Simulation summary

formula & symmetry & case & theory & remark & result & measured \\
\hline
BaMg2Si2O7 & C2/c & -2% uniaxial strain along [100] & DFT (r2SCAN) & - & static dielectric constant 9.1 & - \\
A15 Fe & Pm-3n & - & r²SCAN-L & - & density of electronic states g(E) within roughly 0.2 eV on either side of the Fermi level 0.874 states/eV per atom; spin polarisation near the Fermi level -36.10 %; max. atomic spin moment ms 2.586 μ_B & Fe (γ (fcc)): ordered moment = 0.7 μB (for Fe, precipitates in fcc copper, 1.5-4.6 K, neutron diffraction) \\
FrK2AgAu2Sb2 & C2/m & - & TASK & - & calculated Eg 1.64 eV & - \\
Zr2Zn3Al3 & Pmmm & biaxial ε∥ = -0.75%, (100) plane & PET-MAD-S 1.6 (machine-learned potential) & - & energy difference ΔE with respect to the unstrained lattice 1.048 meV per atom; mean in-plane stress (negative in compression) -1.358 GPa & - \\
LiY2Cu2 & P4/mbm & P = 2 GPa & mBEEF & doubtful & density of electronic states g(E) within roughly 0.2 eV on either side of the Fermi level 0.812 states/eV per atom & - \\
Ga2AlB2As5 & Cm & - & AK13 & - & mh* (harmonic average over directions) 0.245 m₀ & - \\
CsMoSO6 & P312 & - & MACE-MPA-0 (machine-learned potential) & - & volume 16.4 Å³/atom & - \\
CaSiF6 & R-3 & +2% strain applied along the [0001] axis & hybrid DFT (HSE06) & - & calculated minimum direct energy gap 9.745 eV; median optical transition energy 20.00 eV & - \\
La3Al4Ge2 & C2/m & - & LDA (VWN) & - & density of electronic states g(E) within roughly 0.2 eV on either side of the Fermi level 0.395 states/eV per atom & - \\
SmInTe2 & R-3m & - & PET-OMat-S (machine-learned potential) & - & volume 35.4 Å³/atom & - \\
TaS2 & P42/mnm & - & r²SCAN+D3(BJ) & - & density of electronic states g(E) within roughly 0.2 eV on either side of the Fermi level 0.446 states/eV per atom & - \\
NbRe2S4Se2 & P3m1 & - & DFT (LDA) & doubtful: it includes the strain energy of another functional's geometry & formation energy from the elements -0.57 eV/atom & - \\
SrMg3PbN4 & P1 & P1 site ordering, fraction of unlike pairs = 46% & PET-MAD-S 1.6+D3(BJ) (machine-learned potential) & - & Debye temperature (elastic) 418.2 K & - \\
CsCoS2 & Immm & biaxial ε∥ = -1.5%, (100) plane & PBEsol+DMFT & - & largest screened d-shell local moment in the paramagnetic phase 0.663 μ_B; highest instantaneous on-site magnetic moment of the d electrons 1.661 μ_B; mass enhancement m*/m 1.649 & - \\
GdCu2 & Imma & (001) biaxial strain, ε∥ = +3%, ε⊥ = 0 & SevenNet-l3i5 (machine-learned potential) & - & energy difference ΔE with respect to the unstrained lattice 14.73 meV per atom; mean in-plane stress (negative in compression) 4.017 GPa & - \\
C8H8Fe2N8O4S2 & P-1 & - & r²SCAN+D3(BJ) & doubtful: a label or description may not fit the structure that was computed & minimum first-shell coordination distance d_min of S 1.353 Å; maximum distance from S to its first-shell neighbors 1.353 Å & - \\